Crystal & Case & Method & Remark & Largest F-Si-O angle (at the central atom) [degrees] \\
\hline
gaseous SiF3(OSiH3)⁻ & doublet, anion of: trifluoro(siloxy)silane & ωB97X-D3(BJ) & the ion is at best metastable & 162 \\